- MgCdPI (No. 156), neutral V_P, (0001) biaxial strain ε = -1% (indexed on the ordered crystal's axes), 36 atoms per cell, elemental reference states: AM05 (remark: doubtful: it includes the strain energy of another functional's geometry) energy of formation 1.6 eV
- beta′-Ni2TiAl, neutral Al_Ni, 32-atom supercell, referenced to the pure elements: MACE-MPA-0 (machine-learned potential) energy of formation 1.0 eV
- ScLiSn (F-43m), neutral Sc-on-Sn antisite, 24-atom cell, from the pure elements: DFT-PBEsol (remark: doubtful: it includes the strain energy of another functional's geometry) energy of formation 4.1 eV
- LaIrSi3 (No. 107), neutral V_Si (4-fold site), 25-atom supercell, referenced to the pure elements: SevenNet-l3i5 (machine-learned potential) energy of formation 1.4 eV
- tetragonal PtS, neutral Cu_i, Pt-rich chemical potentials, 32 atoms per supercell, biaxial ε_∥ = -1% in (001): SevenNet-l3i5 (machine-learned potential) energy of formation 0.6 eV
- Sn3N4 (No. 159), neutral V_Sn (site 2 of 2), 28-atom simulation cell, N-rich chemical potentials: DFT-r2SCAN (remark: doubtful: it includes the strain energy of another functional's geometry) energy of formation 8.9 eV
- ordered GeSe0.5Te0.5 (No. 8), neutral Se_Te (site 1 of 3), 36-atom supercell, referenced to the pure elements: DFT (LDA) (remark: doubtful: it includes the strain energy of another functional's geometry) energy of formation -0.2 eV
- Te-I, neutral Cu_i, 27-atom supercell, referenced to the pure elements: DFT (LDA) (remark: doubtful: it includes the strain energy of another functional's geometry) energy of formation 0.7 eV
- otavite (CdCO3) (R-3c), neutral O vacancy, 30-atom cell, from the pure elements: MACE-MPA-0+D3(BJ) (machine-learned potential) energy of formation 4.9 eV
- Hf3GeO8 (No. 215), neutral V_Hf, 24-atom supercell, referenced to the pure elements: WC energy of formation 17.3 eV
- GeAsSe, neutral Ge vacancy (site 2 of 2) in a sheet, 24-atom cell, from the pure elements: rSCAN (remark: doubtful: it includes the strain energy of another functional's geometry) energy of formation 2.6 eV
- SnGeSi (No. 6), neutral Sn_Si (next to 2 Ge, 1 Si and 1 Sn), 24-atom supercell, referenced to the pure elements: PBE+rVV10L (remark: doubtful: it includes the strain energy of another functional's geometry) energy of formation 0.0 eV
- fcc Ru, neutral Ru_i, 36-atom supercell, referenced to the pure elements: DFT-r2SCAN energy of formation 5.9 eV
- Au2Pb (No. 141), neutral V_Pb, Pb-rich chemical potentials, 24 atoms per supercell, biaxial ε_∥ = -0.8% in (001): DFT-PBEsol energy of formation 1.0 eV
- Ni4Al3Sn (No. 229), neutral V_Sn, 32-atom supercell, referenced to the pure elements: PET-OMat-S (machine-learned potential) energy of formation 1.0 eV
- ordered Ga0.2Al0.8N (No. 160), neutral Ga_Al (site 4 of 4), 40-atom supercell, referenced to the pure elements: MACE-MPA-0 (machine-learned potential) energy of formation 1.8 eV
- NbW3 (No. 65), neutral W_Nb, 36-atom simulation cell, W-rich chemical potentials: PET-OMat-S (machine-learned potential) energy of formation -0.1 eV
- VS2O8 (No. 146), neutral Li_i, 33-atom supercell, referenced to the pure elements: DFT-PBE energy of formation -4.8 eV
- HfSnO4 (Cmmm), neutral O vacancy (next to 2 Hf and 1 Sn), under +3% of biaxial strain in the (001) plane ({001} on the underlying tetragonal axes), 24-atom cell, from the pure elements: MACE-MPA-0+D3(BJ) (machine-learned potential) energy of formation 5.2 eV
- Mg2SnSiN4 (I-4), neutral Si-on-Mg antisite (site 1 of 2), 32-atom cell, from the pure elements: DFT-PBE (remark: doubtful: it includes the strain energy of another functional's geometry) energy of formation 4.1 eV
- NiCuAl (No. 156), neutral N_i, 27-atom supercell, referenced to the pure elements: optB88-vdW (remark: doubtful: it includes the strain energy of another functional's geometry) energy of formation 0.5 eV
- Al2CS (No. 8), neutral V_Al (3-fold site), (11-20) biaxial strain ε = -1.6% (indexed on the ordered crystal's axes), 32 atoms per cell, elemental reference states: DFT (LDA) (remark: doubtful: it includes the strain energy of another functional's geometry) energy of formation 6.4 eV
- RuCoPd2Si8 (P2/m), neutral Si-on-Pd antisite (site 1 of 2), 24-atom cell, from the pure elements: PET-OMat-S (machine-learned potential) (remark: doubtful: it relaxed to a cell whose proportions differ from the given one's by over 8%) energy of formation 1.8 eV
- IrPd2NiGe2 (No. 115), neutral V_Pd, 24-atom supercell, referenced to the pure elements: MACE-MPA-0 (machine-learned potential) energy of formation 1.1 eV